Calculated properties

Si(110), with one H on each top Si atom, recoil ejection of H from the surface, kick 25° from the outward normal at a random open azimuth to the H atom, which has 1 H-Si bond to the surface and is outermost, 1.25 nm² cell at 0 K by r2SCAN meta-GGA (remark: Bader's method divides the host's own bonds unreliably) → mean Bader charge of the Si bonded to it (before the kick) 0.54 e